compound & space group & system & theory & remark & result \\
\hline
homogeneous gas-phase protolytic reaction between SiCl₄ and (CH₃)₃CNH₂ producing SiCl₃NHC(CH₃)₃ and HCl & - & - & transition-state theory with Eckart tunneling on r²SCAN-D4//ωB97X-D3(BJ) & the same calculation in ωB97M-V missed its lab check on rates & log10 of the high-pressure-limit rate constant (cm³ molecule⁻¹ s⁻¹) at 100 °C -22.3; log10 of the high-pressure-limit rate constant (cm³ molecule⁻¹ s⁻¹) at 200 °C -20.8; log10 of the high-pressure-limit rate constant (cm³ molecule⁻¹ s⁻¹) at 300 °C -19.8; log10 of the high-pressure-limit rate constant (cm³ molecule⁻¹ s⁻¹) at 400 °C -19.1 \\
unsupported (001) nanosheet comprising 3 cationic layers of orthorhombic Pca21-ZrO₂ & - & P along c, 1 F⁻ adsorbed on the P+ surface and 1 F substituting for O on the P− surface per 27 Å² & r²SCAN+rVV10 & not checked against measurements & in-plane surface stress τ in the direction of the 5.06 Å cell vector (positive in tension) 1.58 N/m; surface stress ⊥ 5.06 Å cell edge (+ tensile, − compressive) -0.56 N/m; unsigned shear surface stress along the cell's 5.06 Å side 1.26 N/m \\
H-covered Si(001)-2×1, with its top two layers of Ge & - & reaction H* + H* → H2(g) (recombinative desorption) at the two atoms of one dimer (Ge-H and Ge-H), 2.36 nm² cell & HSE06-D3(BJ)//r²SCAN+rVV10 & r2SCAN+rVV10 missed its lab check on barriers; a higher saddle may lie on the way; a lower path may exist; other bonds change too; the surface rearranged as it relaxed & E_act 2.28 eV; reverse activation energy from the adsorbed products 0.95 eV \\
a shorted capacitor of tetragonal (P4mm) PbZr0.5Ti0.5O3 (001) between VO2-ended SrVO3(001) electrodes & - & 17 cation planes thick, ending in PbO, ordered alloy, cubic perovskite SrVO3 strained to fit the film, abrupt single-domain model, planes counted from the interface that the polarization points away from & r²SCAN+rVV10 & not checked against measurements & N(E_F) in cation plane 1 0.013 per eV per cation; N(E_F) in cation plane 2 0.0059 per eV per cation; N(E_F) in cation plane 3 0.00038 per eV per cation; N(E_F) in cation plane 4 0.00011 per eV per cation; N(E_F) in cation plane 5 9.7e-06 per eV per cation; N(E_F) in cation plane 6 2.2e-06 per eV per cation \\
amorphous WO₃ with 4.1 × 10¹⁴ OH/cm² (model of W native oxide) & - & MoO2Cl2 adsorbed on a full inhibitor layer of acetic acid (bound by AcOH + OH* → C2H3O2* + H2O; 3.4 per nm²), less one molecule per cell,, A = 1.46 nm², P = 10 Pa & transition-state theory on rev-vdW-DF2//r²SCAN+rVV10 & not checked against measurements; one patch of a glass that a learned potential made; with estimated vibrations & log10 of the equilibrium site occupancy (fraction of sites) by the intact molecule at 400 °C, neglecting reactions -8.8 \\
sulfur at the Σ5 (001) twist grain boundary in face-centered cubic rhodium & - & one impurity atom per 0.72 nm² & DFT-PBEsol & the same calculation in r2SCAN missed its lab check & segregation energy at the preferred site with respect to the substitutional position in bulk Rh (negative = exothermic) -1.34 eV \\
the gas-phase reaction Zn(acac)2 → Zn(acac) + acac & - & acac: acetylacetonato & a collision-limit estimate on PBE0-D3(BJ) & not checked against measurements & upper limit of log10 k∞ (k∞ in s⁻¹) at 200 °C -23.5; upper limit of log10 k∞ (k∞ in s⁻¹) at 300 °C -15.7; upper limit of log10 k∞ (k∞ in s⁻¹) at 400 °C -10.2 \\
low-density amorphous structure of InGaZnO₄ at 5.24 grams per cubic centimetre & - & Zn atom (bonded to 4 O; 3.63 Å from the defect) at an O vacancy (charge +2; the missing O was bonded to 2 Ga and 1 Zn; nearest metals Zn at 2.8 Å, Ga at 3.0 Å, Ga at 3.1 Å, Ga at 3.1 Å and Zn at 3.1 Å) & HSE06 on r²SCAN geometries & such values missed their lab check; a learned potential made the glass; includes a lasting rearrangement of the glass & ⁶⁷Zn quadrupole coupling constant (C_Q) 24.4 MHz \\
otherwise H-covered Si(110) & - & reaction SiH4(g) → SiH3* + H* (dissociative adsorption) at two top atoms that surface each other across a trough (bare Si and bare Si), 1.25 nm² cell & RPBE//r²SCAN+rVV10 & not checked against measurements & binding energy before reaction (negative if bound) 0.10 eV; overall reaction energy, from the separated reactants to the product -1.84 eV \\
wurtzite AlN alloyed with B at 4.17% of the cation sites & - & (0001) film, -3% biaxial strain, one Al₄₆B₂N₄₈ SQS & DFT-PBEsol & not checked against measurements & clamped static relative permittivity perpendicular to the c axis 7.98; static dielectric constant along c at fixed strain 9.43 \\
isolated Mo adatom on a monolayer of Ag grown pseudomorphically on Mo(110) & - & - & transition-state theory on r²SCAN+rVV10 & not checked against measurements; the clean slab's structure differs between functionals; the added element's arrangement is assumed & hop frequency per pathway in the easiest direction at 25 °C 1.1e+09 s⁻¹; hop frequency per pathway in the easiest direction at 100 °C 4.7e+09 s⁻¹; hop frequency per pathway in the easiest direction at 250 °C 2.5e+10 s⁻¹; hop frequency per pathway in the easiest direction at 400 °C 6.5e+10 s⁻¹ \\
bulk LaCl3 & P63/m & etch reaction LaCl3(s) + NH3(g) → LaCl3(NH3)(g) & rev-vdW-DF2//r²SCAN+rVV10 & only r2SCAN+rVV10 has a lab check's verdict & energy of the overall reaction per atom removed 1.99 eV \\
bare Cu(111) surface & - & ordered monolayer of the sulfonic acid C12H26O3S (R-SO3H → RSO3* + ½ H2, R = dodecyl), 5.21 molecules/nm², 2 per cell & r²SCAN+rVV10 on rev-vdW-DF2 geometries & not checked against measurements & energy change per molecule on reaction of the gas with the uncoated surface (negative if energy is released) -2.19 eV; work function of the unfunctionalized surface 4.95 eV \\
the gas-phase reaction RhCp(cod) + H2 → RhH(cod) + CpH & - & cod: 1,5-cyclooctadiene & transition-state theory on PBE0-D3(BJ) & not checked against measurements; the saddle lies below the separated products; oxidative addition wasn't searched & log10 of the rate per molecule in s⁻¹ at a co-reactant partial pressure of 100 Pa and 200 °C -12.2; log10 of the rate per molecule in s⁻¹ at a co-reactant partial pressure of 100 Pa and 300 °C -9.1; log10 of the rate per molecule in s⁻¹ at a co-reactant partial pressure of 100 Pa and 400 °C -7.2 \\
reaction Pt(CH3)2(cod)* → Pt(cyclo[CH2CH2CHCHCH2CHCHCH])(CH3)2* + H* on Si-terminated PtSi(011) (axes b < a < c) & - & cod: 1,5-cyclooctadiene & rev-vdW-DF2 & this method missed its lab check; it probably has a faster way to split & E_a from the adsorbed reactant 1.35 eV; transition-state level on the energy profile, with the gas-phase reactant as zero -0.68 eV \\
ZrPtAl & P-62c & r2SCAN structure & LAK & - & ⟨v_F⟩ 2.28 ×10⁵ m/s \\